First-principles data

r²SCAN+rVV10 predicts that La2YAuTe5 in Cmc21 has an energy of formation of -1.51 eV per atom.

r2SCAN gives Pd₃ScLa in P2₁/c an energy of formation of -0.84 eV per atom.

r²SCAN+rVV10 predicts that potassium pyruvate in P2₁/c has an energy of formation of -0.90 eV per atom.

r2SCAN gives Au₂CaP₄ in Fddd an energy of formation of -0.44 eV per atom.